DFT results

- BaCuUS4 in #11: r2SCAN sizes of spin moments (with spin-orbit coupling, U) 1.76 μB
- Na3Pb2NpS6 in #12: r2SCAN sizes of spin moments (with spin-orbit coupling, Np) 2.22 μB
- BaBiPtO6 in P312: r2SCAN sizes of spin moments (with spin-orbit coupling, Pt) 0.25 μB, net spin moment (with spin-orbit coupling) 0.78 μB per formula unit
- CaY2PuN4 in #10: r2SCAN sizes of spin moments (with spin-orbit coupling, Pu) 3.48 μB, net spin moment (with spin-orbit coupling) 3.86 μB per formula unit
- Ra2La4CuPtO10 in #65: r2SCAN+U sizes of spin moments (with spin-orbit coupling, Cu) 0.62 μB, net spin moment (with spin-orbit coupling) 1.00 μB per formula unit
- CeU4CN4 in R-3m: r2SCAN sizes of spin moments (with spin-orbit coupling, Ce) 0.04 μB, sizes of spin moments (with spin-orbit coupling, U) 1.26 μB
- Bi4CoFe3O8(AsO4)4 in P-1: r2SCAN+U sizes of spin moments (with spin-orbit coupling, Co) 2.03 μB, sizes of spin moments (with spin-orbit coupling, Fe) 3.94 μB
- Cs3LiPu2Se6 in #12: r2SCAN+rVV10 sizes of spin moments (with spin-orbit coupling, Pu) 3.99 μB, net spin moment (with spin-orbit coupling) 7.75 μB per formula unit
- Sc8Fe2Au in #12: r2SCAN sizes of spin moments (with spin-orbit coupling, Fe) 1.93 μB
- Li2CuI4 in #111: r2SCAN+rVV10 sizes of spin moments (with spin-orbit coupling, Cu) 0.36 μB
- NbV6W2 in P-1: r2SCAN sizes of spin moments (with spin-orbit coupling, V) 0.71 μB
- Li2Ag3NpS6 in #12: r2SCAN sizes of spin moments (with spin-orbit coupling, Np) 1.78 μB, sizes of spin moments (with spin-orbit coupling, S) 0.15 μB
- Fe4Ta2O9 in #9: r2SCAN+U sizes of spin moments (with spin-orbit coupling, Fe) 3.40 μB
- Fr2MnCl6 in Fm-3m: r2SCAN+U+rVV10 sizes of spin moments (with spin-orbit coupling, Mn) 3.17 μB
- Tl3NpSn2Te6 in #12: r2SCAN+rVV10 sizes of spin moments (with spin-orbit coupling, Np) 3.16 μB
- Li4AlIrO6 in #5: r2SCAN sizes of spin moments (with spin-orbit coupling, Ir) 0.73 μB, net spin moment (with spin-orbit coupling) 1.73 μB per formula unit